Computed values

4H-SiC (P63mc) with Pb on 1.56% of the C sites (7.6×10²⁰ cm⁻³), periodic array of neutral dopants, site beside 4 Si (hexagonal), at the undoped r2SCAN lattice, site symmetry 3m, no spin-orbit coupling by HSE06 on r2SCAN geometries (remark: not checked against measurements; another form is close in energy, and other methods may prefer it) => theoretical mean energy of the second-lowest Pb p level in the gap (above the valence band edge) 1.25 eV, theoretical bottom of the second-lowest Pb p level in the gap (above the valence band edge) 1.20 eV, theoretical top of the second-lowest Pb p level in the gap (above the valence band edge) 1.32 eV, filling of the second-lowest Pb p level in the gap 100 %, share on Pb of the second-lowest Pb p level in the gap 31 %